1:6 reaction of gaseous TiF4 and SiH3Cl yielding one formula unit of solid TiSi2 plus SiF4(g), 3 SiCl2(g) and 9 H2(g) by ωB97M-V with measured sublimation enthalpies and rev-vdW-DF2's formation energy of the solid (remark: this method missed its lab check) => change in enthalpy on reaction, ΔH, at 298 K 1.64 eV
the reaction Ni(tmeda)Cl2(g) + 1/2 N2H4(g) → Ni(s) + tmeda(g) + 1/2 N2(g) + 2 HCl(g), tmeda: tetramethylethylenediamine by CCSD(T) with measured sublimation enthalpies => change in enthalpy on reaction, ΔH, at 298 K 0.99 eV